Calculated properties

We ran r2SCAN on a freestanding 1.91-nm-thick (110)-oriented thin film of ScAl (Pm-3m, No. 221) (8 atomic layers thick, [001] transport direction, T = 300 K) (remark: not checked against measurements) and found that its width-normalised ballistic conductance for a chemical potential shift of -0.2 eV is 8.50 G₀/nm, its width-normalised ballistic conductance for a chemical potential shift of -0.1 eV is 9.08 G₀/nm, its width-normalised ballistic conductance for a chemical potential shift of +0.1 eV is 9.67 G₀/nm and its width-normalised ballistic conductance for a chemical potential shift of +0.2 eV is 9.92 G₀/nm.
When a free-standing 1.09 nm thick (001) film of HfSi2 (Cmcm) (6 atomic layers, 300 K, current along [1-10]) is calculated with r2SCAN (remark: not checked against measurements), the ballistic-limit G/W is 3.95 G₀/nm, the specific ballistic conductance G_b/A is 0.280 ×10¹⁵ S/m², the (G_bal/A)/(G_bal/A)_bulk is 1.15 and the electrical conductivity normalized to the bulk value for the same constant relaxation time is 1.40.
We ran RPBE on rescaled r2SCAN geometries on a freestanding 0.68-nm-thick (11-20)-oriented thin film of ruthenium metal (P6_3/mmc, No. 194) (slab of 5 atomic layers, ordered F adlayer (5 atoms/nm²) on the top surface, 300 K, transport along [0001]) (remark: not checked against measurements; functionals differ widely on its moments) and found that its ballistic-limit G/W is 7.78 G₀/nm, its specific ballistic conductance G_b/A is 0.881 ×10¹⁵ S/m², its (G_bal/A)/(G_bal/A)_bulk is 0.534, its electrical conductivity normalized to the bulk value for the same constant relaxation time is 0.209, its relative contribution of the majority spin channel to the total ballistic conductance is 53 % and its G_bal/G_bal,clean along the same crystal direction is 0.655.
We ran RPBE on rescaled r2SCAN geometries on a free-standing 0.66 nm thick (110) film of Os2Al3 (I4/mmm) (3 atomic layers, 300 K, current along [1-10]) (remark: not checked against measurements) and found that its ballistic-limit G/W is 6.76 G₀/nm, its specific ballistic conductance G_b/A is 0.786 ×10¹⁵ S/m², its (G_bal/A)/(G_bal/A)_bulk is 1.41 and its electrical conductivity normalized to the bulk value for the same constant relaxation time is 0.836.
When a freestanding 1.83-nm-thick (110)-oriented thin film of titanium aluminide (P4/mmm, No. 123) (Miller indices of the four-atom cell, 13-layer slab, Al-terminated on both sides, 300 K, transport along [001]) is calculated with r2SCAN (remark: not checked against measurements; magnetic here, unlike the bulk, perhaps spuriously; functionals differ widely on its moments), the width-normalised ballistic conductance for a chemical potential shift of -0.2 eV is 11.1 G₀/nm, the width-normalised ballistic conductance for a chemical potential shift of -0.1 eV is 11.5 G₀/nm, the width-normalised ballistic conductance for a chemical potential shift of +0.1 eV is 14.3 G₀/nm and the width-normalised ballistic conductance for a chemical potential shift of +0.2 eV is 16.4 G₀/nm.
When a free-standing 1.12 nm thick (101) film of CuAl2 (I4/mcm) (18 atomic layers, both faces Al-terminated and cut 0.34 Å above the next Cu layer, with 4.3 F atoms/nm² adsorbed in an ordered layer on the top face, 300 K, current along [010]) is calculated with PBEsol on rescaled r2SCAN geometries (remark: not checked against measurements), the ballistic-limit G/W is 7.35 G₀/nm, the specific ballistic conductance G_b/A is 0.506 ×10¹⁵ S/m², the (G_bal/A)/(G_bal/A)_bulk is 0.530 and the electrical conductivity normalized to the bulk value for the same constant relaxation time is 0.316.
We ran r2SCAN on a freestanding 1.01-nm-thick (110)-oriented thin film of triniobium aluminide (Pm-3n, No. 223) (11 atomic planes, Nb termination top and bottom, bulk-truncated d_12(Nb–Al) = 0.92 Å, 300 K, I ∥ [001]) (remark: not checked against measurements; magnetic here, unlike the bulk, perhaps spuriously; functionals differ widely on its moments; another spin state competes) and found that its ballistic-limit G/W is 6.45 G₀/nm, its specific ballistic conductance G_b/A is 0.494 ×10¹⁵ S/m², its (G_bal/A)/(G_bal/A)_bulk is 0.512, its electrical conductivity normalized to the bulk value for the same constant relaxation time is 0.379 and its relative contribution of the majority spin channel to the total ballistic conductance is 51 %.
When a free-standing 1.12 nm thick (100) film of TaC (Fm-3m) (5 atomic layers, 300 K, current along [011]) is calculated with PBEsol + non-self-consistent spin-orbit coupling on rescaled r2SCAN geometries (remark: not checked against measurements), the ballistic-limit G/W is 14.5 G₀/nm, the specific ballistic conductance G_b/A is 1.01 ×10¹⁵ S/m², the (G_bal/A)/(G_bal/A)_bulk is 0.933 and the electrical conductivity normalized to the bulk value for the same constant relaxation time is 0.770.
We ran PBEsol on rescaled r2SCAN geometries on a freestanding 0.74-nm-thick (10-11)-oriented thin film of vanadium disilicide (P6_222, No. 180) (16 atomic planes thick, silicon outermost on each side, initially 0.60 Å from the silicon plane beneath, conduction along [11-2-3] at 300 K) (remark: not checked against measurements; functionals differ widely on its moments) and found that its width-normalised ballistic conductance for a chemical potential shift of -0.2 eV is 2.73 G₀/nm, its width-normalised ballistic conductance for a chemical potential shift of -0.1 eV is 2.69 G₀/nm, its width-normalised ballistic conductance for a chemical potential shift of +0.1 eV is 2.07 G₀/nm and its width-normalised ballistic conductance for a chemical potential shift of +0.2 eV is 2.20 G₀/nm.
We ran RPBE on rescaled r2SCAN geometries on a free-standing 2.29 nm thick (110) film of PtAl2 (Fm-3m) (11 atomic layers, 300 K, current along [001]) (remark: not checked against measurements) and found that its ballistic-limit G/W is 20.3 G₀/nm, its specific ballistic conductance G_b/A is 0.678 ×10¹⁵ S/m², its (G_bal/A)/(G_bal/A)_bulk is 0.754 and its electrical conductivity normalized to the bulk value for the same constant relaxation time is 0.536.
When a freestanding 0.41-nm-thick (11-20)-oriented thin film of Cu2Al3 (P-3m1, No. 164) (2 atomic layers thick, [0001] transport direction, T = 300 K) is calculated with RPBE on rescaled r2SCAN geometries (remark: not checked against measurements), the ballistic-limit G/W is 3.59 G₀/nm, the specific ballistic conductance G_b/A is 0.666 ×10¹⁵ S/m², the (G_bal/A)/(G_bal/A)_bulk is 1.09 and the electrical conductivity normalized to the bulk value for the same constant relaxation time is 1.05.
We ran RPBE on rescaled r2SCAN geometries on a freestanding 0.72-nm-thick (10-10)-oriented thin film of rhenium (P6_3/mmc, No. 194) (6 atomic layers thick, both Re surface layers 0.80 Å above the subsurface layer as cut, current in the [0001] direction at 300 K) (remark: not checked against measurements) and found that its width-normalised ballistic conductance for a chemical potential shift of -0.2 eV is 12.1 G₀/nm, its width-normalised ballistic conductance for a chemical potential shift of -0.1 eV is 10.9 G₀/nm, its width-normalised ballistic conductance for a chemical potential shift of +0.1 eV is 8.51 G₀/nm and its width-normalised ballistic conductance for a chemical potential shift of +0.2 eV is 7.92 G₀/nm.